{"formula": "SrMnTeO6", "sg": "P312", "xc": "LDA+U", "maximum local spin moment [μB]": 3.013}
{"formula": "Ba₂FeBiO₆(110) slab", "sg": "Fm3̄m", "case": "5.8 Å thick film", "xc": "PBEsol", "remark": "not the ground state", "maximum local spin moment [μB]": 1.982}